Calculated properties

Ge3Si4C3 (Cm) by r2SCAN+rVV10 (remark: doubtful: the k-mesh, or the interpolation on it, may be too coarse) => D(E) averaged from about 0.2 eV below to about 0.2 eV above E_F 0.084 states/eV per atom
I3Y, two-dimensional crystal, on the lattice of NpI3 by DFT-PBEsol => m_h* (harmonic average over directions) 0.676 m_e
orthorhombic Au2InMn (#47) by DFT-r2SCAN => atomic volume 18.2 Å³ per atom
Heusler Co2GaV by PET-OMat-S (machine-learned potential) => polycrystalline longitudinal elastic wave velocity v_l 6.470 km s⁻¹, transverse sound velocity v_t of the polycrystalline aggregate 3.664 km s⁻¹, Debye temperature from elastic constants 530.5 K